Calculated properties

Calculations on polar orthorhombic HfO$_2$ (space group 29) with cation-site Tm at 6.25% and compensating O vacancies on 1.56% of the O sublattice (no applied stress, one SQS realization with cell contents Hf$_{30}$Tm$_2$O$_{63}$) with r2SCAN+rVV10 yield a mean net Bader charge of Tm of 2.20 e, a mean net Bader charge of Hf of 2.73 e and a mean net Bader charge of O of -1.37 e.